Calculated properties

In the lab, CdTe (cubic, F-43m) shows an electron affinity of 4.28 eV. According to GGA-PBE, the zinc-blende CdTe (110) surface (11.7 Å film) has a conduction band minimum below the vacuum level of 4.02 eV. At the SCAN level, the (100) surface of BAl2P2As (Imm2) (9.2 Å film) shows a conduction band minimum below the vacuum level of 4.60 eV. According to GGA-PBE, the Cu2GaAlO4 (11-20) surface (#164) (4.4 Å film) has a conduction band minimum below the vacuum level of 3.77 eV. At the GGA-PBE level, the ScInGa2O6 (10-10) surface (#164) (5.7 Å film) shows a conduction band minimum below the vacuum level of 4.57 eV. At the LAK level, a 2D form of Al2TeSe (remark: doubtful) shows a conduction band minimum below the vacuum level of 3.41 eV. According to GGA-PBE, the AgAsO2 (001) surface (#5) (6.3 Å film) has a conduction band minimum below the vacuum level of 2.79 eV. At the HSE level, the ScAlN2 (11-20) surface (#156) (6.7 Å film) shows a conduction band minimum below the vacuum level of 1.84 eV. In the lab, AlN (P63mc) shows an electron affinity of 1.9 eV. At the HSE06@PBE level, the AlN (110) surface (#216) (4.6 Å film) shows a conduction band minimum below the vacuum level of 3.23 eV. Experimentally, Al2O3 (amorphous) has an electron affinity of 3 eV. At the PW91 level, the theta-Al2O3 (100) surface (#12) (17.4 Å film) shows a conduction band minimum below the vacuum level of 2.77 eV. At the rev-vdW-DF2 level, a 2D form of t-BaSnF4 (1 layer) shows a conduction band minimum below the vacuum level of 1.78 eV. At the GGA-PBE level, the ScAgS2 (11-20) surface (#160) (3.7 Å film) shows a conduction band minimum below the vacuum level of 3.88 eV. According to r²SCAN, the InGaSe3 (11-20) surface (#161) (13.6 Å film) has a conduction band minimum below the vacuum level of 5.27 eV.